Computed values

Formula	Case	Method	Theoretical band gap Eg [eV]
monoclinic benzene (C6H6)	+3% equibiaxial strain in (001), other strain components zero	HSE06+D3	5.5